DFT results

compound & symmetry & functional & result \\
\hline
Sr2VMoO6 & Fm-3m & HSE06 & net moment 0.0 μB per atom \\
rhombohedral LiN3 & R-3m & HSE06 under pressure (with r2SCAN's cells and pressures) & least direct HSE06 gap's slope with the logarithm of the volume 1.95 eV \\